Calculated properties

compound; symmetry; case; method; remark; result
cubic C; Fd3̄m; Al_C–B_C, charge +1, spin 1/2, about Cs symmetry, nucleus: C with 4 C at 1.53 to 1.55 Å, 2.37 Å from the atom with the most spin; r²SCAN on HSE06 geometries; "probably depends on the cell's size; in a test radical the isotropic part was over 25% off the all-electron value"; "isotropic ¹³C hyperfine coupling a 10.6 MHz; axial ¹³C hyperfine coupling b (A∥ = a + 2b) 4.06 MHz"
4H-SiC; P6₃mc; Be_Si–Ti_Si, 4H polytype, charge 0, spin 1, on the hexagonal site of Si and the quasi-cubic site of Si, about Cs symmetry, nucleus: C with 3 Si at 1.86 to 1.87 Å and 1 Be at 2.05 Å, with the most spin, mean of 2 alike; HSE06; -; "isotropic ¹³C hyperfine coupling a 29.2 MHz; axial ¹³C hyperfine coupling b (A∥ = a + 2b) 20.0 MHz; net spin on the atom (in its Voronoi cell) 0.438 electrons; net s spin on the atom (in its PAW sphere) 0.016 electrons; net p spin on the atom (in its PAW sphere) 0.240 electrons"